wurtzite Ga₀.₇₅Sc₀.₂₅N containing 4.17 at.% boron relative to total cations, zero stress, one Ga₃₄Sc₁₂B₂N₄₈ SQS supercell, best unconstrained minimum-energy path found for switching 48 f.u. by HSE06 on r²SCAN+rVV10 geometries => calculated bandgap (at the transition state) 3.43 eV
anatase TiO2 with 2 Gd for Ti and 1 O vacancy in 16 formula units, lowest arrangement found, stress-free, space group P1, the ideal anatase cell's axes a ≤ b, single domain at 0 K and fixed strain by GGA-PBEsol (remark: the same calculation in r2SCAN+rVV10 missed its lab check; the anatase cell is probably only metastable; the cell is polar, so this may be a frozen ferroelectric's response) => minimum eigenvalue of the total (electronic + ionic) dielectric tensor 21.8, median eigenvalue of the static permittivity tensor εs 38.7, static dielectric constant εs (largest principal component) 50.5
splitting of SiClCH₃* into CH₃* and SiCl* on the CoSi₂(111) surface with silicon as the outermost layer by r²SCAN+rVV10//rev-vdW-DF2 (remark: the same calculation in rev-vdW-DF2 missed its lab check) => intrinsic activation energy of the surface step, from the adsorbed reactant 1.39 eV
bulk HfO2 (P21/c), etch reaction HfO2(s) + 4 CH3SH(g) → Hf(SCH3)4(g) + 2 H2O(g) by RPBE//r²SCAN+rVV10 (remark: only r2SCAN+rVV10 has a lab check's verdict) => overall energy of reaction per atom etched 2.56 eV
gas-phase oxidative addition of NH₃ to RhCl(PF₃)₂ to form RhH(NH₂)Cl(PF₃)₂ by ωB97X-D3(BJ) => N···H distance for the cleaved bond in the product 2.94 angstrom, MBO(N···H) for the cleaved bond in the product 0.05, d(Rh–N) of the new bond in the product 1.93 angstrom, Rh–N Mayer bond order in the product (new bond) 1.02, d(Rh–H) of the new bond in the product 1.52 angstrom, Rh–H Mayer bond order in the product (new bond) 0.89
the reaction SiBrCl2* → SiCl2* + Br* on Si-terminated tetragonal MoSi2(112) by rev-vdW-DF2 => stretched Si-Br bond length in the TS geometry (bond breaking) 2.81 angstrom, magnitude of the TS imaginary frequency with the slab atoms held fixed 11 cm⁻¹, Bader charge on the adsorbate in the transition state (net) -0.62 e, ΔZPE‡ (forward) -0.02 eV
cyclo[CH(CH(CH3)2)CH2CH2CH(CH3)CH2CH2] adsorbed on Ru(0001) by rev-vdW-DF2 => largest C-C bond length inside the adsorbate 1.54 angstrom, C-H bond length of the adsorbed species 1.14 angstrom
cleavage of the Si–Si bond in the Si cluster model Si(SiH₃)₂F-SiH₃ by aqueous HF₂⁻, with 3 extra explicit water molecules and 1 M etchant, via an associative route by DLPNO-CCSD(T)/CBS//B3LYP-D4 plus ωB97M-V/SMD solvation (remark: this method missed its lab check; B3LYP-D4 and ωB97M-V disagree, so the saddle may be misplaced) => ΔG‡ at 25 °C (maximum rise in G from the reactants or any prior minimum) 91.2 kJ/mol, log10 of the Eyring rate constant per bond (s⁻¹) at 25 °C and 1 M etchant -3.2
beta-silicon nitride, Si–O defect pair (Si_N–Oᵢ), charge 0, spin 1/2, on the N site with 3 Si at a mean 1.74 Å, about C1 symmetry, nucleus: Si with 1 O at 1.65 Å and 3 N at 1.70 to 1.81 Å, 2.64 Å from the atom with the most spin by HSE (remark: this charge is never the stable one) => Voronoi spin population of the atom 0.040 electrons, local p-channel spin population (PAW-sphere projection) 0.005 electrons, atomic d spin population ρd (PAW sphere) 0.008 electrons
oxygen vacancy defect in an amorphous Al₂O₃ capacitor with top and bottom Mo(110) electrodes, N = 8.9×10¹³ cm⁻², 1.1 Å from the electrode's outermost plane at interface 1, site with 1 Al and 3 Mo bonds by GGA-PBEsol (remark: one site in one model; only its sign was checked against measurements) => change in n-type Schottky barrier height, ΔSBH_n (positive with rising EWF) 0.06 eV
Cl-adsorbed Pt(111) (θ = 5.0 Cl/nm², initially adsorbate-free surface), reaction HCl(g) → Cl(surface) + 1/2 H2(g), surface unit cell of 0.80 nm² by r²SCAN+rVV10 (remark: this method missed its lab check; r2SCAN+rVV10's magnetism here may be an artefact) => mean energy change of the reaction on going from zero to this coverage -0.63 eV
otherwise H-covered 4H-SiC(11-20), reaction SiH3Cl(g) → SiH3* + Cl* (dissociative adsorption; SiH3 goes to the C atom and Cl to the Si atom) at two bonded surface atoms (bare Si and bare C), surface cell area 1.07 nm² by r²SCAN+rVV10 => ΔZPE_ads before reaction 0.05 eV, zero-point vibrational energy (ZPVE) correction to the reaction energy of the product relative to the separated reactants 0.11 eV
β1-NiZn (P4/mmm) by r²SCAN (remark: not checked against measurements) => open Fermi surface sheets as a percentage of total Fermi surface area 52 %, closed hole pocket share of the Fermi surface area 46 %, closed electron pockets, proportion of FS area 2 %
Rh–ring bond cleavage in adsorbed Rh(cyclo[C(CHCH₃)CHCHCHCH]) on Rh(211), giving Rh* and cyclo[C(CHCH₃)CHCHCHCH]* by RPBE//rev-vdW-DF2 (remark: close to its periodic image, so may depend on the cell's size) => intrinsic activation energy of the surface step, from the adsorbed reactant 0.53 eV
OH-terminated amorphous TiO₂ (4.1 OH nm⁻²), reaction [C5H7O2]* + HfCl4 → Cl* + [C5H7O2]HfCl3* at a full inhibitor layer of acetylacetone (enol) (bound by Hacac + OH* → C5H7O2* + H2O; 2.0 per nm²), 1.46 nm² surface unit cell by rev-vdW-DF2//r²SCAN+rVV10 (remark: not checked against measurements; a higher saddle may lie on the way; one patch of a glass that a learned potential made) => ETS relative to the separated reactants -0.43 eV, activation barrier relative to the adsorbed state 1.17 eV
α-cristobalite SiO₂(101) surface with 4.9 single silanol groups per nm², band of the torsion of OH bonded to Si (one mode per cell) at the reacting site after the step O-H* + Si(nPr)(OMe)3 → O-Si(nPr)(OMe)2* + MeOH, 1.6 nm² supercell by r²SCAN+rVV10 (remark: the product may have lower forms) => assigned motion's contribution to the vibrational band 68 %